Simulation summary

triclinic Rh4Cu6NiRu [P-1, triclinic]
functional: PET-OMat-S (machine-learned potential)
shear modulus (Hill average): 74.03 GPa
Young's modulus (Hill average): 195.6 GPa
Poisson's ratio (Hill average): 0.321
longitudinal speed of sound in a polycrystal: 5.222 km/s
transverse speed of sound in a polycrystal: 2.682 km/s
elastic Debye temperature: 382.2 K

hexagonal Pd2B [P6_3/mmc, hexagonal]
functional: MACE-MPA-0 (machine-learned potential)
shear modulus (Hill average): 34.67 GPa
Young's modulus (Hill average): 96.25 GPa
elastic constant C11: 194.0 GPa
elastic constant C12: 134.6 GPa
elastic constant C13: 90.10 GPa
elastic constant C33: 276.7 GPa

monoclinic HfV2C2 [C2/m, monoclinic], ordered, space group C2/m
functional: PET-OMAD-S (machine-learned potential)
shear modulus (Hill average): 111.6 GPa
Young's modulus (Hill average): 282.9 GPa
highest zone-centre vibration of the computed cell: 718.7 cm⁻¹
energy relative to the Immm order: 120.7 meV/atom
Poisson's ratio (Hill average): 0.267
longitudinal speed of sound in a polycrystal: 6.352 km/s

tetragonal La2Cu2S5 [P4_2/m, tetragonal]
functional: MACE-MPA-0 (machine-learned potential)
shear modulus (Hill average): 20.65 GPa
Young's modulus (Hill average): 56.35 GPa
elastic constant C11: 97.88 GPa
elastic constant C12: 56.96 GPa
elastic constant C13: 50.54 GPa
elastic constant C33: 111.4 GPa

rhombohedral TiCu2Al4 [R-3m, rhombohedral]
functional: MACE-MPA-0 (machine-learned potential)
shear modulus (Hill average): 62.23 GPa
Young's modulus (Hill average): 157.9 GPa
elastic constant C11: 194.8 GPa
elastic constant C12: 73.59 GPa
elastic constant C13: 74.83 GPa
elastic constant C33: 188.0 GPa

InAl3N2As2 [Cmm2]
functional: PET-OMAD-S (machine-learned potential)
remark: doubtful: it relaxed to a cell whose proportions differ from the given one's by over 8%
shear modulus (Hill average): 44.77 GPa
Young's modulus (Hill average): 117.0 GPa
Poisson's ratio (Hill average): 0.306
longitudinal speed of sound in a polycrystal: 5.913 km/s
transverse speed of sound in a polycrystal: 3.124 km/s
elastic Debye temperature: 405.1 K

orthorhombic NaLi3ZrSe2S2 [Cmm2, orthorhombic]
functional: DFT (PBEsol)
shear modulus (Hill average): 7.81 GPa
Young's modulus (Hill average): 20.88 GPa
median energy of the optical transitions: 5.620 eV
Poisson's ratio (Hill average): 0.337
longitudinal speed of sound in a polycrystal: 3.514 km/s

orthorhombic KH2OCl [Pmma, orthorhombic]
functional: DFT (PBEsol)
shear modulus (Hill average): 6.35 GPa
Young's modulus (Hill average): 17.03 GPa
Poisson's ratio (Hill average): 0.341
longitudinal speed of sound in a polycrystal: 3.934 km/s
transverse speed of sound in a polycrystal: 1.932 km/s

MgSnBr6 [R-3]
functional: DFT (r2SCAN)
shear modulus (Hill average): 16.54 GPa
Young's modulus (Hill average): 40.83 GPa
elastic constant C11: 41.70 GPa
elastic constant C12: 10.50 GPa
elastic constant C13: 18.55 GPa

γ-indium monoselenide
functional: r²SCAN+D3(BJ)
shear modulus (Hill average): 15.08 GPa
Young's modulus (Hill average): 38.07 GPa
energy relative to the P63/mmc structure: -0.36 meV/atom
Poisson's ratio (Hill average): 0.262

orthorhombic cadmium ferrite (CdFe2O4) [Imma, orthorhombic], constrained to the MgFe2O4 lattice
functional: DFT (r2SCAN)
shear modulus (Hill average): 54.28 GPa
Young's modulus (Hill average): 152.6 GPa
largest spin moment on one atom: 3.832 μB
Poisson's ratio (Hill average): 0.405
longitudinal speed of sound in a polycrystal: 7.199 km/s

HfSn2S4Se2 [P-3m1]
functional: MACE-MPA-0+D3(BJ) (machine-learned potential)
shear modulus (Hill average): 22.10 GPa
Young's modulus (Hill average): 55.67 GPa
elastic constant C11: 123.8 GPa
elastic constant C12: 36.66 GPa
elastic constant C13: 8.24 GPa
elastic constant C33: 45.51 GPa

hexagonal Ni7Pd2 [P-62m, hexagonal]
functional: EAM (force field)
shear modulus (Hill average): 26.32 GPa
Young's modulus (Hill average): 74.21 GPa
elastic constant C11: 198.0 GPa
elastic constant C12: 127.5 GPa
elastic constant C13: 79.57 GPa
elastic constant C33: 264.6 GPa

CdHgZn2S4 [Aem2]
functional: Stillinger-Weber (force field)
shear modulus (Hill average): 27.33 GPa
Young's modulus (Hill average): 72.75 GPa
highest zone-centre vibration of the computed cell: 451.7 cm⁻¹
energy relative to the I-4 order: 1.616 meV/atom
Poisson's ratio (Hill average): 0.331
longitudinal speed of sound in a polycrystal: 4.506 km/s

orthorhombic Mg2SnS4 [Cmc2_1, orthorhombic]
functional: MACE-MPA-0 (machine-learned potential)
shear modulus (Hill average): 25.54 GPa
Young's modulus (Hill average): 64.79 GPa
Poisson's ratio (Hill average): 0.269
longitudinal speed of sound in a polycrystal: 4.893 km/s
transverse speed of sound in a polycrystal: 2.752 km/s
elastic Debye temperature: 331.5 K

hexagonal Fe6CGe2 [P-62m, hexagonal]
functional: MACE-MPA-0 (machine-learned potential)
shear modulus (Hill average): 68.71 GPa
Young's modulus (Hill average): 180.9 GPa
elastic constant C11: 243.5 GPa
elastic constant C12: 132.8 GPa
elastic constant C13: 126.1 GPa
elastic constant C33: 222.2 GPa

AlGaSb2O8 [Cm]
functional: MACE-MPA-0 (machine-learned potential)
shear modulus (Hill average): 64.32 GPa
Young's modulus (Hill average): 169.6 GPa
Poisson's ratio (Hill average): 0.318
longitudinal speed of sound in a polycrystal: 6.818 km/s
transverse speed of sound in a polycrystal: 3.520 km/s
elastic Debye temperature: 505.8 K

tetragonal LaPd6Bi [P4/mmm, tetragonal]
functional: MACE-MPA-0 (machine-learned potential)
shear modulus (Hill average): 36.72 GPa
Young's modulus (Hill average): 99.81 GPa
elastic constant C11: 162.0 GPa
elastic constant C12: 93.55 GPa
elastic constant C13: 98.04 GPa
elastic constant C33: 158.8 GPa

Cu5Co3Ni6 [Cm]
functional: PET-OMat-S (machine-learned potential)
shear modulus (Hill average): 70.55 GPa
Young's modulus (Hill average): 187.1 GPa
Poisson's ratio (Hill average): 0.326
longitudinal speed of sound in a polycrystal: 5.506 km/s
transverse speed of sound in a polycrystal: 2.799 km/s
elastic Debye temperature: 418.0 K

Co2PtNiN [P4/mmm], at 10 GPa
functional: SevenNet-0 (machine-learned potential)
shear modulus (Hill average): 88.48 GPa
Young's modulus (Hill average): 240.3 GPa
elastic constant C11: 473.2 GPa
elastic constant C12: 235.5 GPa
elastic constant C13: 189.0 GPa
elastic constant C33: 385.4 GPa

orthorhombic Mg2Au2Ga [Fdd2, orthorhombic]
functional: PET-MAD-S 1.6 (machine-learned potential)
shear modulus (Hill average): 21.53 GPa
Young's modulus (Hill average): 58.46 GPa
energy relative to the Immm structure: 21.44 meV/atom
Poisson's ratio (Hill average): 0.358
longitudinal speed of sound in a polycrystal: 3.256 km/s
transverse speed of sound in a polycrystal: 1.533 km/s

rhombohedral AgVF6 [R-3, rhombohedral]
functional: DFT (r2SCAN)
shear modulus (Hill average): 8.78 GPa
Young's modulus (Hill average): 22.98 GPa
elastic constant C11: 32.90 GPa
elastic constant C12: 9.36 GPa
elastic constant C13: 16.40 GPa

Mn4Fe [I4/m]
functional: MEAM (force field)
remark: doubtful: it relaxed to a cell whose proportions differ from the given one's by over 8%
shear modulus (Hill average): 53.29 GPa
Young's modulus (Hill average): 142.1 GPa
elastic constant C11: 216.8 GPa
elastic constant C12: 84.21 GPa
elastic constant C13: 125.3 GPa
elastic constant C33: 173.6 GPa

A15 Cr3Ru
functional: PET-OMat-S (machine-learned potential)
shear modulus (Hill average): 93.61 GPa
Young's modulus (Hill average): 247.6 GPa
elastic constant C11: 387.2 GPa
elastic constant C12: 155.0 GPa
elastic constant C44: 81.01 GPa
Poisson's ratio (Hill average): 0.323